Pt4MgGa5 intermetallic (Cm) by SG4 (remark: doubtful: it includes the strain energy of another functional's geometry) => mixing energy relative to Pt2Mg3 and Pt2Ga3 in the P-3m1 structure -37.04 meV atom⁻¹